Calculated properties

Mg6RuS6O2 (I4/mmm) by HSE06 -> net spin moment 0.13 μB per atom
LaCeCu2Sn2 (P-6m2) by HSE06 -> net spin moment 0.17 μB per atom
Mn3CoNi4 (P4/mmm), under biaxial strain of +3% in the (001) plane, other dimensions fixed by PBEsol -> net spin moment 1.16 μB per atom
ZrVS3Se (Pm), uniaxial strain ∥ [010]: -1.5% by MS-B86bl -> net spin moment 0.18 μB per atom
Co8Al (I4/mmm) by PBEsol -> net spin moment 1.26 μB per atom
Ti2Co4Al3 (P-3m1) by r2SCAN -> net spin moment 0.45 μB per atom
nickel orthotitanate (Fd-3m) by PBEsol -> net spin moment 0.57 μB per atom
Co3Cu3Al2 (Amm2), (001)-plane biaxial strain: +1.5% by WC -> net spin moment 0.29 μB per atom
B2 RhFe, lattice fixed to that of RhGa by LDA -> net spin moment 2.06 μB per atom; vs measured: unstrained RhFe (CsCl-type, Pm-3m): saturation moment per atom 1.85 μB (polycrystal, 52.0 at.% Rh; high-temperature ferromagnetic phase, extrapolated to 0 K, magnetization)
VPt3Se6Te2 (P3m1), uniaxial strain ∥ [11-20]: -1% by SCAN+rVV10 -> net spin moment 0.14 μB per atom
Li14Mn2O9 (P-3), under biaxial strain of +3% in the (0001) plane, other dimensions fixed by PBEsol+U -> net spin moment 0.40 μB per atom
Ag2CrSe2F (Pmmn), opposite spins on successive (010) layers by r2SCAN -> net spin moment 0.00 μB per atom
Mo2InGaO8 (Imm2), at 5 GPa by r2SCAN -> net spin moment 0.17 μB per atom
CdMn3Se2Te2 (R3m), at a pressure of 0.5 GPa by LDA (remark: not the ground state) -> net spin moment 1.85 μB per atom
wolframite-type manganese(II) molybdate, under biaxial strain of -2.25% in the (001) plane, other dimensions fixed by r2SCAN -> net spin moment 0.83 μB per atom
CoPdAu2In (P3m1), uniaxial strain ∥ [0001]: +1% by PBEsol -> net spin moment 0.00 μB per atom
MnRuZnGa (F-43m), parallel (FM) spin order by optB86b-vdW -> net spin moment 0.79 μB per atom
MnBPb (P21/m), ↑↑↓↓ spin order by PBEsol -> net spin moment 0.00 μB per atom
CrNi2Sn (Pm-3m) by r2SCAN (remark: not the ground state) -> net spin moment 0.69 μB per atom
ReW3S7Te (P3m1) by vdW-DF2 -> net spin moment 0.00 μB per atom
dicobalt boride (I4/mcm), ε = +1% along [110], all other strain components zero by PBEsol -> net spin moment 0.61 μB per atom; vs measured: unstrained Co2B (Al2Cu type, I4/mcm): saturation moment per atom 0.507 μB (bulk magnetic measurements)
Ba3NbFe2S9 (P-3m1), at a pressure of 1 GPa by HSE06 -> net spin moment 0.67 μB per atom
Ni7Ag2 (P-62m) by r2SCAN -> net spin moment 0.55 μB per atom
MnO4 (P2/m), opposite spins on successive (010) layers by r2SCAN+D3(BJ) -> net spin moment 0.00 μB per atom